[HISS + transition-state theory with r2SCAN prefactors] oxygen vacancy in amorphous In–Ga–Zn–O (In:Ga:Zn = 2:1:2), 161-atom supercell, sample 1 (remark: a learned potential made the glass; not checked against measurements; corrected for the glass's own relaxation): activation energy of diffusion for the defect in the +2 charge state, 100–400 °C = 1.79 eV, log₁₀(D₀ / cm² s⁻¹) for charge state +2, 100–400 °C = 0.4
[r2SCAN + transition-state theory] hydrogen interstitial in low-density a-InGaZnO4 with a density of 4.75 g cm⁻³, 168-atom supercell, sample 4 (remark: a learned potential made the glass; the activation energy is too high, to judge by measurements): activation energy of diffusion for the defect in the +1 charge state, 100–400 °C = 1.04 eV
[HSE06 + transition-state theory with r2SCAN prefactors] H interstitial in amorphous In-W-O (In:W = 14:1), 156-atom supercell, sample 2 (remark: a learned potential made the glass; the activation energy is too high, to judge by measurements on In-Ga-Zn oxides): activation energy of diffusion for the defect in the +1 charge state, 100–400 °C = 1.00 eV, log₁₀(D₀ / cm² s⁻¹) for charge state +1, 100–400 °C = -1.2
[HSE06 (relaxed in HSE06) + transition-state theory with r2SCAN prefactors] H_i defect in amorphous In-Sn-Zn oxide, cation ratio In:Sn:Zn = 1:1:1, 150-atom supercell, sample 6 (remark: a learned potential made the glass; the activation energy is too high, to judge by measurements on In-Ga-Zn oxides): activation energy of diffusion for the defect in the +1 charge state, 100–400 °C = 1.39 eV, log₁₀(D₀ / cm² s⁻¹) for charge state +1, 100–400 °C = -1.1
[HISS + transition-state theory with r2SCAN prefactors] interstitial H in amorphous In-Ga oxide (In:Ga = 1:2), 180-atom sample no. 1 (remark: a learned potential made the glass; the activation energy is too high, to judge by measurements): activation energy of diffusion for the defect in the +1 charge state, 100–400 °C = 1.35 eV, log₁₀(D₀ / cm² s⁻¹) for charge state +1, 100–400 °C = -2.0